{"formula": "InGaNSb", "sg": "R3m, rhombohedral", "xc": "PBEsol", "a [Å]": 3.877, "unit-cell edge length c [Å]": 19.73, "ρ_calc [g/cm^3]": 6.213, "nearest-neighbor distance averaged over all atoms [Å]": 2.181, "shortest nearest-neighbor distance [Å]": 1.930}
{"formula": "Ti3V2Ge3", "sg": "P6_3/mcm, hexagonal", "case": "W_V, 1 in every 8 substituted", "xc": "PBE", "a [Å]": 7.478, "unit-cell edge length c [Å]": 5.075, "⟨d⟩ from the doped site to its 8 NNs [Å]": 2.642, "relative variation of the volume per atom [%]": 0.745}